| Formula | Space group | Case | Method | Result |
|---|---|---|---|---|
| monoclinic Na2Cu2ZrS4 | C2/m | (001) face, 6.5 Å thick | SevenNet-0+D3(BJ) (machine-learned potential) | surface energy per unit area 0.5 J m⁻² |
| rhombohedral CoPt2Ni2 | R3m | (11-20) face, 7.9 Å thick | PBEsol | magnetic moment per atom 0.8 μB per atom |
| Ca2Au2Zn | - | (100) film, about 11 Å thick (on the ordered crystal's own axes), with Sr for the outermost Ca | PBEsol | WF 2.7 eV |
| TiCoNiCu | Pmmm | - | r²SCAN | density of states N(E) averaged over approximately E_F ± 0.4 eV 0.383 states/eV per atom |